{"formula": "ZrNCl (zirconium nitride chloride)", "sg": "P4/nmm", "xc": "GGA-PBEsol", "ρ_calc [g/cm^3]": 4.599, "⟨dNN⟩ [Å]": 2.402, "a [Å]": 3.645, "lattice constant c [Å]": 7.648, "mean bond length between the Zr site and its 4 nearest neighbours [Å]": 2.095}
{"formula": "Rh4CuAl5", "sg": "P4/mmm", "xc": "rev-vdW-DF2", "reflectance at 589 nm [%]": 53.48, "real refractive index (589 nm)": 2.388, "imaginary refractive index (589 nm)": 3.009, "real refractive index (193 nm)": 2.023, "imaginary refractive index (193 nm)": 1.841}
{"formula": "La₂ZnPtO₆", "sg": "C2/m", "xc": "GGA-PBEsol", "heat of formation [eV per atom]": -2.31}
{"formula": "PbCd2SeTe2", "sg": "P3m1", "case": "at 2 GPa", "xc": "HSE", "calculated smallest direct gap [eV]": 1.210}
{"formula": "CSe2", "sg": "Cmce", "case": "at 6 GPa", "xc": "mBJ", "calculated smallest direct gap [eV]": 1.373}
{"formula": "Cs₂Li₄UO₆", "sg": "P-3m1", "xc": "r2SCAN+D3(BJ)-ATM", "heat of formation [eV per atom]": -2.32}
{"formula": "W2MoCo3", "sg": "Pmm2", "xc": "AM05", "remark": "doubtful: it includes the strain energy of another functional's geometry", "heat of formation [eV per atom]": 0.13}
{"formula": "PbTe (lead(II) telluride)", "sg": "P6₃/mmc", "experimental value": "PbTe (NaCl-type, Fm-3m): bulk modulus 39.76 GPa (298 K, adiabatic)", "xc": "GGA-PBEsol", "bulk elastic modulus [GPa]": 43}
{"formula": "Pt₇Ni₅", "sg": "Pmm2", "case": "+2% equibiaxial strain in (010)", "xc": "GGA-PBEsol", "cell volume per atom [Å³/atom]": 13.6}
{"formula": "La₅P₄Sb", "sg": "C2/m", "case": "-1% equibiaxial strain in (001)", "xc": "GGA-PBEsol", "cell volume per atom [Å³/atom]": 27.6}
{"formula": "corundum-type Mg4Ta2O9", "sg": "P-3c1", "case": "+1.5% biaxial strain in the (0001) plane, other dimensions held", "xc": "HSE", "calculated smallest direct gap [eV]": 5.846, "E(ε) − E(0) [meV/atom]": 5.899, "average in-plane normal stress (+ tensile, − compressive) [GPa]": 5.928}
{"formula": "In₃GaAl₃P₇", "sg": "R3m", "xc": "GFN1-xTB (tight binding)", "cell volume per atom [Å³/atom]": 23.5}
{"formula": "hexagonal Ni₃In", "case": "at a pressure of 8 GPa", "xc": "LDA", "average DOS within approximately ±0.2 eV of the Fermi level [states/eV per atom]": 1.269, "spin polarisation in the vicinity of the Fermi level [%]": -18.47, "maximum site-projected spin moment [Bohr magnetons]": 0.104}
{"formula": "HfSn2SiO8", "sg": "Pmmm", "xc": "r²SCAN", "remark": "doubtful: a label or description may not fit the structure that was computed", "energy relative to the Immm ordering [meV/atom]": 64.41}
{"formula": "YHfNO₂", "sg": "I2₁2₁2₁", "case": "at a pressure of 5 GPa", "xc": "HSE", "calculated bandgap [eV]": 3.68}
{"formula": "C₁₈H₁₂AgS₁₂", "sg": "P-1", "xc": "r2SCAN+D3(BJ)", "ρ_calc [g/cm^3]": 2.192, "⟨dNN⟩ [Å]": 1.377, "a [Å]": 6.390, "lattice constant b [Å]": 7.267, "lattice constant c [Å]": 12.20, "mean bond length between the Ag site and its 4 nearest neighbours [Å]": 2.469}
{"formula": "Zr₅NbC₂As₂", "sg": "Amm2", "xc": "r²SCAN", "cell volume per atom [Å³/atom]": 16.9}
{"formula": "LiFeN", "sg": "Pmn2₁", "xc": "SevenNet-0 (machine-learned potential)", "bulk elastic modulus [GPa]": 111}
{"formula": "Pb₃Mn₅S₈", "sg": "P3m1", "xc": "r²SCAN", "remark": "not the ground state", "calculated bandgap [eV]": 0.00}
{"formula": "Ag₃Pd₂Sn", "sg": "C2", "case": "at a pressure of 5 GPa", "xc": "TM", "average DOS within approximately ±0.2 eV of the Fermi level [states/eV per atom]": 0.339}
{"formula": "Ag5FCl4", "sg": "I4/mmm", "case": "+1.2% biaxial strain in the (001) plane", "xc": "PET-OMAD-S (machine-learned potential)", "cell volume per atom [Å³/atom]": 20.7}
{"formula": "LiNbSe3", "sg": "R-3", "xc": "HSE", "cell volume per atom [Å³/atom]": 22.6}
{"formula": "HfZr₃O₈", "sg": "P-4m2", "xc": "GGA-PBEsol", "cell volume per atom [Å³/atom]": 11.0}
{"formula": "HfTiVTe₆", "sg": "P3m1", "xc": "rev-vdW-DF2", "cell volume per atom [Å³/atom]": 27.0}